Computed values

| crystal | case | functional | remark | result |
|---|---|---|---|---|
| free-standing (001) slab of monoclinic (P21/c) HfO2 with 6 cation layers | 2×1, bare, 1 Be for Hf and 1 O vacancy per cell (53 Å²), dopants in the cation layer just beneath the outermost one | r²SCAN+rVV10 | not checked against measurements | incorporation energy per Be dopant from wurtzite BeO, with monoclinic HfO2 as by-product 1.949 eV per Be; E_vac offset change vs. undoped film (dopant-side face − far face) 0.49 eV |
| (10-10)-cut slab of B4 (wurtzite, P63mc) ZnO with 6 cationic layers and vacuum on both sides | 1 Be_Zn in a bare 2×1 cell of 34 Å², dopants in the first subsurface cation layer | r²SCAN+rVV10 | not checked against measurements | solution energy (taking up wurtzite BeO and giving off wurtzite ZnO) 0.430 eV per Be; E_vac offset change vs. undoped film (dopant-side face − far face) 0.07 eV |